Crystal  Symmetry  System  Method  Remark  ⁶⁹Ga isotropic hyperfine coupling [MHz]  Axial hyperfine coupling constant b of ⁶⁹Ga (with A∥ = a + 2b) [MHz]
β-Ga₂O₃  -  zinc replacing gallium complexed with zirconium replacing gallium, charge +1, spin 1/2, on the Ga site with 4 O at a mean 1.84 Å and the Ga site with 6 O at a mean 2.00 Å, about C1 symmetry, nucleus: Ga with 4 O at 1.81 to 1.90 Å, 1.9 Å from the atom with the most spin  PBEsol on HSE06 geometries  the isotropic part lacks core polarization  -49.6  -1.13
GaN  -  tin replacing gallium complexed with a nitrogen vacancy, charge +1, spin 1/2, about C1 symmetry, nucleus: Ga with 4 N at 1.94 to 1.96 Å, 5.18 Å from the atom with the most spin  DFT-HSE06  the isotropic part lacks core polarization  48.6  3.38
cassiterite (SnO₂)  -  gallium replacing tin complexed with antimony replacing tin, charge +1, spin 1/2, about Cs symmetry, nucleus: Ga with 6 O at 1.96 to 2.16 Å, part of the defect, 2.16 Å from the atom with the most spin  DD-PBE0 on HSE06 geometries  the isotropic part lacks core polarization  -31.8  0.66
m-ZrO₂  -  gallium replacing zirconium complexed with germanium replacing zirconium, charge 0, spin 1/2, about C1 symmetry, nucleus: Ga with 4 O at 1.89 to 1.94 Å, part of the defect, 2.46 Å from the atom with the most spin  DFT-HSE06  a lower, rearranged state exists; the isotropic part lacks core polarization  -68.3  -1.81
zinc-blende GaAs  F-43m  Si on As's site next to Si on As's site, charge -1, spin 1/2, about C2v symmetry, nucleus: Ga with 1 Si at 2.38 Å and 3 As at 2.46 to 2.48 Å, 2.38 Å from the atom with the most spin, mean of 4 alike  DD-PBE0 on HSE06 geometries  probably depends on the cell's size; the isotropic part lacks core polarization  -21.7  -0.55
GaP  -  arsenic replacing gallium, charge -1, spin 1/2, about C3v symmetry, nucleus: Ga with 4 P at 2.35 to 2.37 Å, 3.14 Å from the atom with the most spin, mean of 3 alike  PBEsol on HSE06 geometries  a mean over unlike nuclei or directions; the isotropic part lacks core polarization  -13.1  -1.01
AlN  -  gallium replacing aluminum complexed with oxygen replacing nitrogen, charge 0, spin 1/2, about Cs symmetry, nucleus: Ga with 3 N at 1.96 to 1.97 Å, part of the defect and with the most spin  PBEsol on HSE06 geometries  this charge is never the stable one; the isotropic part lacks core polarization  2518  71.9
bixbyite In₂O₃  Ia3̄  gallium replacing indium complexed with nitrogen replacing oxygen, charge +2, spin 1/2, on the In site with 6 O at a mean 2.19 Å, about C1 symmetry, nucleus: Ga with 4 O at 1.91 to 2.05 Å and 1 N at 1.92 Å, part of the defect, 1.92 Å from the atom with the most spin  DFT-HSE06  the isotropic part lacks core polarization  -100  3.06